* Ni5PdSbTe2 (I4mm): r2SCAN meta-GGA ⟨V_Bader⟩(Ni) 11.8 Å³, ⟨V_Bader⟩(Pd) 17.9 Å³, ⟨V_Bader⟩(Sb) 16.9 Å³, ⟨V_Bader⟩(Te) 25.9 Å³
* Na8Bi2Te (Immm): r²SCAN+rVV10 principal component of the electric field gradient at the bismuth site -11.5 ×10²¹ V/m², quadrupole asymmetry parameter for bismuth 0.35, size of the Bi NMR quadrupolar coupling CQ 118 MHz, highest nuclear quadrupole resonance frequency of bismuth 19.4 MHz, principal component of the electric field gradient at the tellurium site 8.11 ×10²¹ V/m², quadrupole asymmetry parameter for tellurium 0.55
* Ca2BN (C2/m): r²SCAN+rVV10 reflectance (λ = 450 nm) 32 %, reflectance (λ = 550 nm) 41 %, reflectance (λ = 633 nm) 45 %, reflectance (λ = 650 nm) 45 %
* ordered K1.5Na0.5NO3 (P-3m1): HSE06 hybrid DFT calculated smallest valence-to-conduction band separation at the same k-point 3.23 eV